Simulation summary

According to DFT (r2SCAN), LaNiRhGaAs [P4/nmm, no. 129] has a Bader volume averaged over La sites of 20.7 Å³, a Bader volume averaged over Ni sites of 13.2 Å³, a Bader volume averaged over Rh sites of 21.2 Å³, a Bader volume averaged over Ga sites of 15.0 Å³ and a Bader volume averaged over As sites of 19.5 Å³.